Simulation summary

Task: estimate the DFT (r2SCAN) result for rock-salt SrPo.
Answer: lattice mismatch strain on 4H-SiC(0001) (best symmetry-preserving match) 9.9 %, minimal coincident interface area (MCIA) with 4H-SiC(0001) at 2% tolerance 230 Å², epitaxial strain on 4H-SiC(0001) at the optimal symmetry-conserving simple lattice match 9.9 % and misfit strain for the best simple match to 4H-SiC(0001) 9.9 %